Calculated properties

PBEsol gives monoclinic Mg2IrZn2 (001) in C2/c (9.9-Å-thick slab) a work function Φ of 4.0 eV.
HSE06 predicts that orthorhombic HgSe in Pmn21 has a calculated band gap Eg of 0.7 eV. Experimentally, HgSe (F-43m) has a band gap of 0.0 eV (zero-gap material).
HSE06 predicts that the neutral point defect V_{Ga} in trigonal ScAgGa in P31m (27-atom supercell, referenced to the pure elements) (remark: doubtful: it includes the strain energy of another functional's geometry) has an E_f of 2.2 eV.
HSE06+D3 gives a sheet of Hf3S3Se2Te in Cm (2 layers) (remark: doubtful) an E_vac − E_CBM of 4.8 eV.
OFR2 gives monoclinic BaMnAs2O8 in C2/m (remark: not the ground state) a largest local spin magnetic moment μ_spin of 2.671 Bohr magnetons.
r²SCAN+SOC gives tetragonal Ta2MoSi2 (100) in P4/mbm (9.8-Å-thick slab) a work function Φ of 4.5 eV.
AM05 gives Na substituting for Ca in CaCrMnP2 in I-4m2 (1 in 5) (remark: doubtful: it includes the strain energy of another functional's geometry) a substitutional energy of 1.8 eV.
PBEsol predicts that orthorhombic Ag2Al6AsP3Te4 in Fmm2 has a volume per atom of 25 Å³ per atom.